hydroxylated wurtzite ZnO(0001) (5.6 bridging OH/nm²), surface O atom (bonded to 2 Zn, and to Sn of the adsorbate; 0.2 Å above the adsorbate-free surface's top heavy atom) beside the adsorbed product of the step O-H* + Sn(OMe)4 → O-Sn(OMe)3* + MeOH, θ = 0.92 nm⁻² | r2SCAN+rVV10 (remark: the slab has an unscreened polarization field; the product may have lower forms) | smallest bonded O–Zn distance 1.99 Å | d$_{max}$(O–Zn) 2.19 Å | surface–adsorbate O–Sn bond length 1.95 Å